Compound	Symmetry	Theory	Remark	Result
ZrWIr6	P-6m2	DFT-r2SCAN	-	density of states at the Fermi level with spin-orbit coupling 0.40 per eV per atom; spin-orbit-corrected cohesive energy E_coh 7.02 eV per atom
sodium lithium vanadium bromide NaLiVBr6	C2, No. 5	r2SCAN+U+rVV10	-	average volume per atom 26.4 Å3/atom
praseodymium gold antimonide PrAuSb2	P4/nmm, No. 129	r2SCAN+rVV10	4f levels left out	computed bandgap 0.00 eV
iron aluminum oxide FeAl2O4	P1, No. 1	r2SCAN+U	-	distance between the nearest aluminum and oxygen atoms 1.81 Å; distance between the nearest iron and oxygen atoms 1.96 Å
MgTiPtCu intermetallic	F-43m, No. 216	DFT-r2SCAN	-	rigidity modulus 53.6 GPa; Young's modulus E 143 GPa; Poisson's ratio 0.33; crystal density 9.15 g/cc; modulus of hydrostatic compression 144 GPa; elastic anisotropy index Aᵁ 1.8
lanthanum aluminum telluride La2AlTe	Cmcm, No. 63	r2SCAN+rVV10	metallic, and in good metals electrons carry most of the heat	B/G ratio 1.83; P-wave velocity VP 4.11 km/s; transverse speed of sound 2.31 km/s; average sound velocity 2.57 km/s; Debye temperature 241 K; minimum phonon thermal conductivity 0.48 W/m-K
CsSc3(SeO3)2F6	P-3m1, No. 164	DFT-r2SCAN	-	energy separation between the two highest valence bands 0.00 eV
yttrium copper oxide YCu2O4	I41/a, No. 88	DFT-HSE06	-	maximum magnitude of the atomic-sphere moment μ(Cu) 0.70 μB
WIrZn intermetallic	P4/nmm, No. 129	DFT-r2SCAN	metallic, and in good metals electrons carry most of the heat	B/G ratio 2.06; P-wave velocity VP 4.59 km/s; transverse speed of sound 2.49 km/s; average sound velocity 2.78 km/s; Debye temperature 339 K; minimum phonon thermal conductivity 0.89 W/m-K
niobium manganese boride NbMnB4	Pbam, No. 55	DFT-r2SCAN	-	mean Bader basin volume V_Bader of Nb 11.6 Å^3; mean Bader basin volume V_Bader of Mn 8.5 Å^3; mean Bader basin volume V_Bader of B 7.7 Å^3
SrAgIO6	P312, No. 149	DFT-r2SCAN	-	distance between the nearest iodine and oxygen atoms 1.88 Å; distance between the nearest silver and oxygen atoms 2.17 Å; distance between the nearest strontium and oxygen atoms 2.53 Å
AgScP2O7	P21/c, No. 14	r2SCAN+SOC	-	bandgap (r2SCAN, SOC included) 3.82 eV